BaLaCd2Sn2 (P-3m1) / MACE-MPA-0 (machine-learned potential) / c44 24.15 GPa / ν (Hill average) 0.248 / polycrystalline longitudinal sound velocity 3.006 km s⁻¹ / transverse elastic wave velocity in the polycrystal 1.740 km s⁻¹ / Debye temperature from elastic constants 182.4 K